Computed values

| compound | space group | case | expt. | functional | remark | computed Eg [eV] |
|---|---|---|---|---|---|---|
| MgFeSiO4 | Pnma | - | - | r2SCAN+U | - | 2.98 |
| RaAc2O4 | Fd-3m | - | - | HSE06 hybrid DFT | - | 3.83 |
| VNbO5 | Pc | - | - | DD-r2SCANH with spin-orbit coupling | - | 2.84 |
| TaPdBO6 | P21/c | - | - | r2SCAN meta-GGA | - | 0.79 |
| Ti2Cu2O5 | C2/c | - | - | r2SCAN meta-GGA | - | 0.13 |
| Cr5Te6 | P-31m | - | - | r2SCAN meta-GGA | - | 0.00 |
| HoMnPS | P-1 | - | - | r2SCAN+rVV10 | 4f levels left out | 0.00 |
| Nb5N4 | Pmn21 | - | NbN0.8 (alloy, tetragonal, I4/mmm): band gap 0 eV (a metal, no gap) | r2SCAN meta-GGA | - | 0.00 |
| Ti2CrN4 | Fd-3m | - | - | r2SCAN meta-GGA | - | 0.00 |
| Nb2MnN3 | P63/mcm | - | - | r2SCAN meta-GGA | - | 0.00 |
| Ti18BaN18 | Cmmm | no spin | - | r2SCAN meta-GGA | - | 0.00 |
| Zr3Si | P42/n | - | band gap 0 eV (Ti3P type, a metal, no gap) | r2SCAN meta-GGA | - | 0.00 |